DFT results

r2SCAN+rVV10 run on TiN(100) (clean surface), surface Ti atom (bonded to 5 N, and to C of the adsorbate; 0.2 Å above the adsorbate-free surface's top heavy atom) beside the adsorbed product of the step AlMe2Cl → AlMeCl* + Me*, coverage 0.86 per nm² (remark: the program warned about the relaxation's electronic state; the product may have lower forms) finished: smallest bond length d(Ti–N) = 2.10 angstrom, longest Ti–N bond length = 2.31 angstrom, titanium–carbon bond distance to the adsorbate = 2.14 angstrom